When the titanium-hydrogen pair (Ti_Hf–Hᵢ) in HfO₂ (space group Pca2₁) (charge +2, spin 1/2, about C1 symmetry, nucleus: H with 1 O at 0.97 Å, 1 Ti at 2.33 Å and 1 Hf at 2.48 Å, part of the defect, 3.38 Å from the atom with the most spin) is calculated with DD-PBE0 on HSE06 geometries (remark: the electron may be partly the host's own), the A_iso(¹H) is -0.13 MHz, the ¹H anisotropic hyperfine constant b (A∥ = a + 2b) is 1.68 MHz and the spin density integrated over the atom's Voronoi cell is 0.000 electrons.
When a vacancy of Ge next to interstitial H in α-quartz GeO2 (space group P3121) (charge -3, C1 symmetry, atom: the defect's H, with 1 O as neighbours) is calculated with r2SCAN, the H...O separation to the closest acceptor toward which the O-H bond is directed is 1.5 Å, the donor–acceptor distance d(O···O) for the closest acceptor faced by O–H is 2.55 Å and the θ(O-H...O) to the closest acceptor in front of the O-H bond is 178 deg.
When a Si dangling bond (backed by three Si, a model of the Pb1 centre) with added F (charge 0; at the interface; nearest its centre are F at 0.8 Å, Si at 0.8 Å and Si at 2.7 Å) in a stack of Si(001) with an overlayer of SiO₂ is calculated with PBEsol on HSE06 geometries (remark: atoms' shifts narrowly missed their lab check; one small model of the interface), the defect-induced Si 2p BE shift in the initial-state approximation (one atom, 0.8 Å from the defect center) is 0.82 eV, the defect-induced Si 2p BE shift in the initial-state approximation (one atom, 2.7 Å from the defect center) is -0.05 eV, the initial-state contribution to the defect-induced Si 2p binding-energy shift ΔEB, averaged over 2 atoms at a distance of 2.8 Å from the defect center is -0.03 eV, the defect-induced O 1s core-level binding energy shift (initial-state approximation, single atom at 3.3 Å from the defect centre, lower-valued of 2 groups there) is -0.08 eV, the defect-induced chemical shift of the oxygen 1s binding energy (initial state, one atom, higher-valued of 2 environments at 3.3 Å from the defect centre) is -0.02 eV and the initial-state contribution to the defect-induced O 1s binding-energy shift ΔEB, averaged over 2 atoms at a distance of 3.5 Å from the defect center is -0.01 eV.
We ran r2SCAN on diffusion of the pair of substitutional Mg and a vacancy on Si sites in bulk C11b WSi2 (remark: not checked against measurements) and found that its migration energy barrier is 0.85 eV.
We ran B3LYP-D4/C-PCM on the second intermediate in the aqueous cleavage of the Si-O bond of Si(OH)3-OB(OH)2 (a cluster model of borosilicate glass) by HF with H3PO4 (3 further explicit waters, etchant at 1 mol/L, its parts already together, associative path; at this point: adduct) and found that its internuclear distance of the scissile Si–O bond to the leaving group is 1.798 Å, its Si-F bond length (entering group) is 1.708 Å and its new bond–leaving group bond angle is 177 deg.
When NO on aluminum-terminated D0₂₃-structured ZrAl₃(110) is calculated with detailed balance with unit sticking on optB88-vdW//rev-vdW-DF2 (remark: the same calculation in rev-vdW-DF2 missed its lab check on binding energies; some starts fell apart, so it may be short-lived), the log10 of the desorption rate constant in s⁻¹ at 200 °C is -17.4, the log10 of the desorption rate constant in s⁻¹ at 300 °C is -11.4 and the log10 of the desorption rate constant in s⁻¹ at 400 °C is -7.2.
When the aqueous cleavage of the Si-O bond of Si(OSiH3)(OH)2-OH (a cluster model of SiO2) by water (3 further explicit waters, in pure water, associative path) is calculated with ωB97M-V/C-PCM//B3LYP-D4 (remark: this method missed its lab check; the change with temperature is unreliable), the log₁₀(k_TST/s⁻¹) per bond (pure H₂O, 80 °C) is -2.4 and the log₁₀(k_TST/s⁻¹) per bond (pure H₂O, 160 °C) is -1.4.
When a surface O atom (bonded to 2 Ti, and to Zr of the adsorbate; 1.2 Å below the adsorbate-free surface's top heavy atom; one of 2 alike) beside intact adsorbed ZrCl4 on hydroxyl-covered anatase TiO₂(001) with a terminal OH density of 4.7 × 10¹⁴ cm⁻² (coverage 0.78 per nm²) is calculated with HSE06 ΔSCF on r2SCAN+rVV10 geometries (remark: its lab check passed, but had no case like this; the real surface's full reconstruction is left out), the BE(O 1s) relative to E_vac of the surface prior to adsorption (single-line experimental calibration) is 535.55 eV and the O 1s CLS relative to the substrate component is -0.21 eV.